Compound, Space group, Case, Theory, Remark, Result
Ca2LaScCu2Se6, P-1, 2 + 2 superlattice, SG4, doubtful, hole eff. mass (directional harmonic avg.) 0.799 m₀
In2SeS, P4/mmm, 3 + 3 superlattice, DFT (r2SCAN), -, volume per atom 23.8 Å³/atom
Ce2 Ni1 Zn3, #25, -, PET-OMat-S (machine-learned potential), -, volume per atom 19.8 Å³/atom
Bi2 Ge1 Zr6, #174, -, vdW-DF-cx, -, N(E) within ~0.4 eV of EF 0.722 states/eV per atom
Mo3Rh, Pm-3n, -, r2SCAN+SOC, -, volume per atom 15.2 Å³/atom
Sc2HfTl, P4/mmm, -, DFT (r2SCAN), -, N(E) within ~0.4 eV of EF 0.956 states/eV per atom
Ti3Nb3Si2, P21/m, 2 + 2 superlattice, DFT (r2SCAN), -, spectral reflectance at 589 nm 56.84 %; refractive index at a wavelength of 589 nm 3.590; extinction coefficient k at 589 nm 3.494; refractive index at a wavelength of 193 nm 1.592; extinction coefficient k at 193 nm 2.334
As1 Ca2 P1 Pb1 Sn1, #6, 2/2 superlattice, DFT (r2SCAN), -, N(E) within ~0.4 eV of EF 0.219 states/eV per atom; Voigt–Reuss–Hill shear modulus 26.63 GPa; VRH-averaged elastic modulus E 66.98 GPa; Poisson's ratio from the Hill-averaged bulk and shear moduli 0.257; polycrystalline longitudinal sound velocity 3.963 km s⁻¹; polycrystalline transverse sound velocity 2.265 km s⁻¹
Pb1 Rh1 Sn1, #64, 1/1 superlattice, DFT-PBEsol, -, N(E) within ~0.4 eV of EF 0.454 states/eV per atom
O4 Sn1 Ti1, #29, 2/2 superlattice, DFT-PBEsol, -, strong-absorption onset (α = 10 μm⁻¹) 3.052 eV; spectral reflectance at 589 nm 20.85 %; refractive index at a wavelength of 589 nm 2.680; extinction coefficient k at 589 nm 0.000; refractive index at a wavelength of 193 nm 2.146; extinction coefficient k at 193 nm 0.996
ordered IrSn0.5Ge0.5, #164, 2/2 superlattice, PET-OMat-S (machine-learned potential), -, volume per atom 18.3 Å³/atom
Br6 Ge1 Li1 Na1 Pb1, #146, -, hybrid DFT (HSE06), -, volume per atom 32.9 Å³/atom